r²SCAN on r²SCAN+rVV10 geometries run on HfO2(-111) (monoclinic, hydroxylated, 2.3 terminal OH nm⁻² + 2.3 bridging OH nm⁻²), C atom (bonded to O and Ru; one of 3 alike) of intact adsorbed tricarbonyl(2,3-dimethylbutadiene)ruthenium, θ = 0.76 nm⁻² finished: Bader atomic charge q(C) in the electronic ground state = 0.96 e, difference between the highest and lowest initial-state C 1s shifts of like atoms = 0.26 eV
r²SCAN on r²SCAN+rVV10 geometries run on Mo(110) (clean surface), C atom (bonded to 2 O and C, and to Mo of the surface) of intact adsorbed CF3COOH, θ = 0.89 nm⁻² finished: Bader atomic charge q(C) in the electronic ground state = 0.75 e, C Bader charge (core-hole state, incl. hole charge) = -0.05 e, extra electrons in the adsorbate's Bader volumes with the core hole relative to the ground state (overestimate of charge transfer) = 0.64
r²SCAN on r²SCAN+rVV10 geometries run on dried amorphous SiO2 surface with strained, exposed Si and a free OH density of 1.4 nm⁻², C atom (bonded to H, 2 C and Hf; one of 8 alike) of intact adsorbed Hf(MeCp)2Me(OMe), θ = 0.69 nm⁻² (remark: one small patch, and a learned potential made the glass; the surface is metastable, as it has a lower form) finished: Bader atomic charge q(C) in the electronic ground state = -0.23 e, C Bader charge (core-hole state, incl. hole charge) = -1.30 e, extra electrons in the adsorbate's Bader volumes with the core hole relative to the ground state (overestimate of charge transfer) = 0.08, difference between the highest and lowest initial-state C 1s shifts of like atoms = 0.25 eV
r²SCAN on r²SCAN+rVV10 geometries run on hydroxylated α-Al2O3(0001), with 15.3 bridging OH per nm², C atom (in C8H10O2Ru; bonded to 2 H, C and Ru; one of 2 alike) of the adsorbed product of the step Ru(dmbd)(CO)3 → Ru(dmbd)(CO)2* + CO (dmbd = 2,3-dimethylbutadiene), coverage 0.73 per nm² (remark: the product may have lower forms) finished: Bader atomic charge q(C) in the electronic ground state = -0.17 e, C Bader charge (core-hole state, incl. hole charge) = -1.20 e, extra electrons in the adsorbate's Bader volumes with the core hole relative to the ground state (overestimate of charge transfer) = 0.12
r²SCAN on r²SCAN+rVV10 geometries run on Ru(0001) (clean surface), C atom (bonded to H, 2 C and Mo; one of 5 alike) of intact adsorbed Mo(C6H6)2, θ = 0.99 nm⁻² (remark: partly dissociated, with a bond stretched by over 18%; at best metastable, as a reacted form is lower) finished: Bader atomic charge q(C) in the electronic ground state = -0.11 e, C Bader charge (core-hole state, incl. hole charge) = -1.30 e, extra electrons in the adsorbate's Bader volumes with the core hole relative to the ground state (overestimate of charge transfer) = 0.94, difference between the highest and lowest initial-state C 1s shifts of like atoms = 0.17 eV